| Compound | Space group | Functional | Result |
|---|---|---|---|
| Ga3 Hf2 N3 Ti4 | C2/c | r2SCAN | occupation n_5d per Hf atom 2.7; centroid of the occupied Hf 5d PDOS (E_F = 0) -3.16 eV; occupation n_3d per Ti atom 2.7; centroid of the occupied Ti 3d PDOS (E_F = 0) -2.64 eV; occupation n_4s per Ga atom 1.1; centroid of the occupied Ga 4s PDOS (E_F = 0) -6.72 eV |
| Ru1 Ta1 V1 | P4/nmm | r2SCAN | occupation n_5d per Ta atom 3.9; centroid of the occupied Ta 5d PDOS (E_F = 0) -3.03 eV; occupation n_3d per V atom 3.9; centroid of the occupied V 3d PDOS (E_F = 0) -2.08 eV; occupation n_4d per Ru atom 7.3; centroid of the occupied Ru 4d PDOS (E_F = 0) -3.41 eV |
| Ga2 Hf3 Zn4 | C2/m | r2SCAN | occupation n_4p per Ga atom 3.0; centroid of the occupied Ga 4p PDOS (E_F = 0) -3.16 eV |
| Ge2 Si2 Sr3 | C2/m | r2SCAN | occupation n_4s per Ge atom 1.6; centroid of the occupied Ge 4s PDOS (E_F = 0) -8.32 eV; occupation n_4p per Ge atom 3.5; centroid of the occupied Ge 4p PDOS (E_F = 0) -2.19 eV; occupation n_3p per Si atom 3.3; centroid of the occupied Si 3p PDOS (E_F = 0) -2.98 eV |
| In1 Ir1 Mg2 | P4/mmm | r2SCAN | occupation n_5d per Ir atom 8.6; centroid of the occupied Ir 5d PDOS (E_F = 0) -2.23 eV; occupation n_5s per In atom 1.4; centroid of the occupied In 5s PDOS (E_F = 0) -5.53 eV; occupation n_5p per In atom 2.6; centroid of the occupied In 5p PDOS (E_F = 0) -3.18 eV |
| iron platinum | C2/m | r2SCAN | occupation n_3d per Fe atom 6.5; centroid of the occupied Fe 3d PDOS (E_F = 0) -3.33 eV; occupation n_5d per Pt atom 9.0; centroid of the occupied Pt 5d PDOS (E_F = 0) -3.77 eV |
| Au1 Fr1 Pu1 Se3 | Cmcm | r²SCAN+rVV10 | occupation n_5d per Au atom 9.5; band center ε_5d − E_VBM of occupied Au states -3.81 eV; occupation n_6d per Pu atom 2.4; occupation n_5f per Pu atom 5.2; band center ε_5f − E_VBM of occupied Pu states -1.41 eV; occupation n_4p per Se atom 4.5 |
| Bi3 In2 Mg2 | P-1 | r²SCAN+rVV10 | occupation n_5s per In atom 1.4; centroid of the occupied In 5s PDOS (E_F = 0) -4.92 eV; occupation n_5p per In atom 1.8; occupation n_6s per Bi atom 1.8; centroid of the occupied Bi 6s PDOS (E_F = 0) -10.98 eV; occupation n_6p per Bi atom 3.8 |